Simulation summary

rev-vdW-DF2 run on Mo₃Te₄ (R3̄, rhombohedral), -1% [0001] uniaxial strain finished: calculated band gap = 0.00 eV [measured: unstrained Mo3Te4 (hR15, R-3): band gap = 0 eV (a metal, no gap)]
HSE06+D3 run on ordered Ga₀.₈₇₅Al₀.₁₂₅Se₀.₆₂₅S₀.₃₇₅ (P3m1, trigonal), shear strain of +4.5% between the [11̄00] and [112̄0] directions finished: calculated band gap = 1.92 eV
SCAN+rVV10 run on MoBa₃O₆ (C2/m, monoclinic) finished: calculated band gap = 2.39 eV
HSE06 run on Pt₅NiRh₄ (P3m1, trigonal) finished: calculated band gap = 0.00 eV
r²SCAN run on RhYH₆ (R3̄m, rhombohedral) finished: calculated band gap = 1.46 eV
r²SCAN run on Os₇W₆ (R3̄m, rhombohedral) finished: calculated band gap = 0.00 eV
r2SCAN+SOC run on CSi3 (P-4m2) finished: calculated band gap = 0.00 eV
Hartree-Fock run on SnHfCd₂Cu₄S₈ (Amm2, orthorhombic) finished: calculated band gap = 8.65 eV